First-principles data

Q: What does r²SCAN+U give for CuV2O6 (P-1)?
A: The lowest zone-center optical phonon frequency is 106 cm⁻¹.

Q: What does r²SCAN+rVV10 give for Na2ZnGeO4 (Pc)?
A: The lowest zone-center optical phonon frequency is 99 cm⁻¹ and the highest Γ-point phonon frequency including LO–TO splitting is 800 cm⁻¹.

Q: What does r²SCAN+rVV10 give for Ba3Lu4O9 (R3)?
A: The lowest zone-center optical phonon frequency is 36 cm⁻¹ and the highest Γ-point phonon frequency including LO–TO splitting is 697 cm⁻¹.

Task: estimate the r²SCAN+rVV10 result for Na2Pt(OH)6 (R-3).
Answer: lowest zone-center optical phonon frequency 85 cm⁻¹, highest Γ-point phonon frequency including LO–TO splitting 3672 cm⁻¹ and out-of-plane ε0 6.28

Task: estimate the r2SCAN meta-GGA result for Cr8O21 (P-1).
Answer: lowest zone-center optical phonon frequency -25 cm⁻¹

Task: estimate the r2SCAN meta-GGA result for MgMn2SnO6 (R3).
Answer: lowest zone-center optical phonon frequency 151 cm⁻¹

Task: estimate the r2SCAN meta-GGA result for double perovskite LiLa2RuO6.
Answer: lowest zone-center optical phonon frequency 75 cm⁻¹

Q: What does r²SCAN+U give for MgMnF5 (P-1)?
A: The lowest zone-center optical phonon frequency is 56 cm⁻¹.